Computed values

Compound, System, Theory, Remark, Charge state stable throughout the band gap of amorphous In2O3 [e]
V_O with added Cl near the a-HfO2/a-In2O3 interface, "6.5 Å deep in a-In2O3, measured from interface 1", HISS, one site in one model; shallow levels aren't counted, 1